Calculated properties

Calculations on Ce3PuO8 [R-3m] with DFT (r2SCAN) yield a conduction-band density-of-states effective mass of 16 mₑ, an electron effective density of states (Nc) at 300 K of 1.6e+21 cm⁻³, an energy separation to the next conduction band of the same spin of 0.00 eV, an effective mass (holes) of 21 mₑ, a DOS effective mass m*$_{DOS}$ (holes) of 8.7 mₑ and a hole effective density of states (Nv) at 300 K of 6.4e+20 cm⁻³. With DFT (r2SCAN), we obtain for BiSn$_{3}$Ti$_{12}$ [Pmmm] a nearest-neighbour spacing d(Ti–Ti) of 2.58 Å, a shortest Ti–Sn bond length of 2.93 Å and a shortest Ti–Bi bond length of 2.96 Å.